Simulation summary

Compound	Case	Functional	Remark	Magnitude of the negative IR difference peak per cell, as the intensity of one line of equal height [km/mol]
Si(100)-(2×1)-H phase with all dimers doubly occupied as H–Si–Si–H	loss peak (mostly the Si-H stretch of SiH bonded to three Si) in the infrared difference spectrum (after less before, reacting groups only, field normal to the surface, 20 cm-1 line width) of the step Si-H* + Hf(NEt2)4 → Si-Hf(NEt2)3* + HNEt2, lateral cell size 1.2 nm²	r2SCAN+rVV10	not checked against measurements; the product may have lower forms	52
hydroxylated (101) face of α-cristobalite SiO2 with 4.9 OH nm⁻² present as single silanols	loss peak (mostly the O-H stretch of weakly hydrogen-bonded OH bonded to Si; the higher in wavenumber of 2 such) in the infrared difference spectrum (after less before, reacting groups only, field normal to the surface, 20 cm-1 line width) of the step O-HfCl3* + O → O-HfOCl2* + Cl (earlier: HfCl4 binds at O-H and loses Cl as HCl), lateral cell size 1.6 nm²	r2SCAN+rVV10	not checked against measurements; the product may have lower forms	70
hydroxylated alpha-Al2O3 (0001) carrying 15.3 × 10¹⁴ bridging OH/cm²	loss peak (mostly the O-H stretch of hydrogen-bonded OH bonded to two Al and Hf) in the infrared difference spectrum (after less before, reacting groups only, field normal to the surface, 20 cm-1 line width) of the step O-H* + O-Hf(OH)3* → (O)2Hf(OH)2* + H2O (earlier: HfCl4 binds at O-H and loses Cl as HCl, then H2O replaces the grafted group's Cl with OH, releasing HCl (three times)), lateral cell size 1.4 nm²	r2SCAN+rVV10	not checked against measurements; the product may have lower forms	2.6
otherwise clean Si0.25Ge0.75(001)-2×1	loss peak (mostly the Si-H stretch of SiH bonded to two Ge and Si) in the infrared difference spectrum (after less before, reacting groups only, field normal to the surface, 20 cm-1 line width) of the step Cl* + H* → HCl(g) (at neighbouring atoms of two dimers in one row (Si-Cl and Si-H)), lateral cell size 2.5 nm²	r2SCAN+rVV10	not checked against measurements; the product may have lower forms	12